tetragonal RuSn2 in I4/mcm by AM05 (remark: doubtful: it includes the strain energy of another functional's geometry) → formation energy -0.2 eV/atom
tetragonal TiNbAl2 in P4/mmm, (1,1) superlattice by DFT (PBEsol) → formation energy -0.4 eV/atom